Formula  Symmetry  Case  Method  Magnetic moment per atom [μB/atom]
AlRuCo2  Fm-3m  on the lattice of Co2FeAl  DFT-PBEsol  0.92
MnZnCa3O6  R-3c  -  DFT-r2SCAN  0.00